DFT results

[hybrid DFT (HSE06)] V_O–2H complex near the Al2O3/Ge(001) interface, 0.4 Å into the amorphous Al2O3 from interface 1, the upper (001) face of Ge against Al2O3 (remark: one site in one model; includes a wider rearrangement of the stack; its rebonding leaves an atom further out short of a bond; not checked against measurements): binding energy (positive if bound) relative to 2 separate atoms of interstitial H 5.8 Å into the amorphous Al2O3 (Fermi level at the VBM of Ge) = -1.18 eV